{"compound": "AlN", "system": "Be_Al center", "method": "DFT-r2SCAN", "(0/−1) acceptor level above the valence band [eV]": 0.52}
{"compound": "Al2BiSb", "space_group": "I-42d", "system": "O on Bi's site", "method": "r2SCAN+rVV10 with HSE06 band edges", "photoluminescence linewidth at 300 K for recombination of a conduction-band electron with the defect in charge state +1 [eV]": 0.30}
{"compound": "orthorhombic CdNaAs", "space_group": "Pnma", "system": "As_Cd center, Δμ at the growth limit of lowest defect ΔH_f", "method": "r2SCAN with HSE06 band edges", "defect formation energy at the valence band maximum (q = +3) [eV]": 1.74, "defect formation energy at the valence band maximum (q = +2) [eV]": 1.34, "defect formation energy at the valence band maximum (q = +1) [eV]": 1.14, "defect formation energy at the valence band maximum (q = 0) [eV]": 1.37, "defect formation energy at the valence band maximum (q = -1) [eV]": 2.17}
{"compound": "GaP", "system": "Zn_i diffusion, 2+ charge state", "method": "DFT-HSE06", "barrier to long-range migration in three dimensions [eV]": 0.66}
{"compound": "cubic Al3InSb4", "space_group": "P-43m", "system": "(100)-oriented surface, terminated by Al (out of InAl), with 2 Sb beneath, from the bulk band edges", "method": "r2SCAN+rVV10", "electron affinity (EA) [eV]": 4.17}
{"compound": "4M-YSeF", "system": "F_i center, Δμ at the growth limit of lowest defect ΔH_f", "method": "r2SCAN with HSE06 band edges", "remark": "further charges may be stable", "defect formation energy at the valence band maximum (q = +1) [eV]": 1.30, "defect formation energy at the valence band maximum (q = -1) [eV]": 2.75}
{"compound": "CdGe0.5Si0.5P2", "space_group": "I-42d", "system": "random alloy", "method": "DFT-r2SCAN", "average first-neighbour Ge–P interatomic distance [Å]": 2.33, "average first-neighbour Si–P interatomic distance [Å]": 2.26}
{"compound": "orthorhombic VNa5O5", "space_group": "Pbcm", "system": "(111)-oriented surface, terminated by a half layer of Na4O2, with 2 Na beneath", "method": "DFT-r2SCAN", "O surface-atom displacement along the outward normal, referenced to the slab center [Å]": -0.10}